Calculated properties

| Formula | Symmetry | Case | Method | Result |
|---|---|---|---|---|
| ordered InAs0.25Sb0.75 | Pmm2 | - | r2SCAN meta-GGA | distance from Sb to its farthest first-shell neighbor 2.853 Å |
| SrCaCdAsSb | Cmc21 | - | HSE06 hybrid DFT | distance from Sb to its farthest first-shell neighbor 3.397 Å |
| In3AlAs2Sb2 | Pmm2 | - | r2SCAN meta-GGA | distance from Sb to its farthest first-shell neighbor 2.798 Å |
| B4P2AsSb | Amm2 | at 10 GPa | r2SCAN meta-GGA | distance from Sb to its farthest first-shell neighbor 2.155 Å; change in cell volume -6.052 % |
| K2AgSb | Cmcm | -1.5% uniaxial strain along [100] | r2SCAN meta-GGA | distance from Sb to its farthest first-shell neighbor 2.704 Å; average strain perpendicular to the loading direction 0.206 % |
| InAlPSb | Pmm2 | at 3 GPa | r2SCAN meta-GGA | distance from Sb to its farthest first-shell neighbor 2.733 Å; change in cell volume -4.316 % |
| AlGa3P2Sb2 | C2 | -3% biaxial strain in the (100) plane | r2SCAN meta-GGA | distance from Sb to its farthest first-shell neighbor 2.619 Å; perpendicular strain ε_⊥ along the (100) normal 2.644 % |
| Sb4Se3 | Pnma | at 0.5 GPa | r2SCAN+D3(BJ) | distance from Sb to its farthest first-shell neighbor 2.880 Å; change in cell volume -3.950 % |
| BeCdSn2SbAs3 | Cm | -3.6% biaxial strain in the (001) plane | r2SCAN meta-GGA | distance from Sb to its farthest first-shell neighbor 2.425 Å; perpendicular strain ε_⊥ along the (001) normal 3.682 % |
| In4GaAsSb4 | Imm2 | -2.4% biaxial strain in the (001) plane | r2SCAN meta-GGA | distance from Sb to its farthest first-shell neighbor 2.801 Å; perpendicular strain ε_⊥ along the (001) normal 2.419 % |